According to hybrid DFT (HSE06), Mg3Si4O10(OH)2 (space group P-1) has a theoretical E_g (1L) of 7.40 eV.
According to DFT (r2SCAN), the (101) surface plane of chalcopyrite ZnSiP₂ (top layer a half layer of P, then Zn) has a surface formation energy of 1.1 J/m^2.
At the DFT (r2SCAN) level, the (112̄0) surface plane of Ir₃Mg₁₃ (space group R3̄c) (top layer a half layer of Mg, then 2 Mg) shows a vacuum work function of 3.3 eV.
At the DD-RSH-CAM level, the Va_O defect in WOF₄ (space group I4) (remark: further charges may be stable) shows a (+2/+1) defect level above the top of the valence band of 5.00 eV, a (+2/+1) defect level below the bottom of the conduction band of 4.04 eV, a (+1/0) defect level above the top of the valence band of 7.92 eV and a donor ionization energy (+1/0) of 1.12 eV.
According to DFT (r2SCAN), Si migration by the vacancy mechanism in Ga2O3 (β-phase, on Ga's site, paired with a vacancy of Ga, charge -2) (remark: r2SCAN's barrier changed by +0.40 eV from the smaller supercell to the larger, so it may not be converged in the cell's size; this method missed its lab check) has a migration barrier in the (1 0 0) plane of 3.12 eV.
At the r²SCAN+rVV10 level, the (011) surface plane of SnLa₃N₂ (space group Pmmn) (top layer Sn, then La₂N) shows a vacuum work function of 2.9 eV.
At the r²SCAN+rVV10 level, CdCl2 (space group P-3m1) shows an exfoliation energy normalised by in-plane area of 11.9 meV/Å², an exfoliation energy per atom of 50 meV per atom, an exfoliation energy from a more stable stacking of 12.2 meV/Å², a monolayer IP of 8.35 eV and an E_vac − E_CBM (monolayer) of 3.66 eV.
According to DFT (r2SCAN), the (010) surface plane of α-Bi₂O₃ (top layer O, then Bi, from the bulk band edges) has an ionization potential (IP) of 5.3 eV.
According to DFT (r2SCAN), the (001) surface plane of In₅Co₂Zr₄ (space group P2/m) (top layer In, then In and Zr) has a vacuum work function of 4.4 eV.
At the hybrid DFT (HSE06) level, In3TeCl7 (space group Cm) shows a theoretical E_g (1L) of 3.45 eV.
According to DFT (r2SCAN), the (100) surface of BaAl2Si2 (space group Pnma) (ending in half a plane of Ba over Si) has a surface formation energy of 0.9 J/m^2.
According to hybrid DFT (HSE06), the Sr_Hf–La_Hf pair in ZrHfO₄ (space group Pc) (alloy in an ordered configuration) (remark: the host may rearrange around La_Hf–Sr_Hf(+2); the host may rearrange around La_Hf(+2); the host may rearrange around Sr_Hf(+2)) has a complex binding energy for Fermi level at the host's own trapped hole's level (energy released on pairing) of -0.26 eV.